First-principles data

Formula  Symmetry  Method  Remark  Maximum phonon frequency at Γ (simulation cell) [cm⁻¹]
Hg2MnPN4  Fmm2  MACE-MPA-0 (machine-learned potential)  doubtful: it relaxed to a cell whose proportions differ from the given one's by over 8%  704.4